Simulation summary

## chlorine-passivated (2×1) reconstruction of the germanium (001) surface, outside the reaction site, reaction GeH2(g) → GeH2* (addition to dangling bonds; the Ge atom bridges the two sites) at the two atoms of one dimer (bare Ge and bare Ge), in-plane supercell area 2.56 nm²
rev-vdW-DF2//r2SCAN+rVV10 results
remark: not checked against measurements
E_rxn (product vs. separated reactants): -2.19 eV

## reaction N2H4* → 2 NH2* on Ru(0001) precovered with 1.3 dmpd per nm², 1.59 nm² cell, dmpd: 2,4-dimethylpentadienyl
RPBE//rev-vdW-DF2 results
remark: not checked against measurements
ΔE_rxn (species adsorbed separately): -1.70 eV